Simulation summary

compound; system; method; remark; molecular adsorption energy (negative if bound) [eV]
a-SiO2 slab with 4.1 surface OH per nm²; "tetrakis(dimethylamido)hafnium adsorbed on a full inhibitor layer of 1,2,4-triazole (bound by triazole + OH* → C2H2N3* + H2O; 3.4 per nm²), less one molecule per cell,, 1.45 nm² supercell"; optB88-vdW//r2SCAN+rVV10; "not checked against measurements; one patch of a glass that a learned potential made; the slab has a lower form"; -1.33